We ran DFT (r2SCAN) on NaFeF3 [Pnma] and found that its D_calc is 3.75 g/cm³, its formation energy with respect to competing phases is 27 meV atom⁻¹ and its crystal binding energy relative to isolated atoms is 4.30 eV per atom.